First-principles data

[r2SCAN] CaAl2Sb2O7 in R32: E_form = -2.51 eV atom⁻¹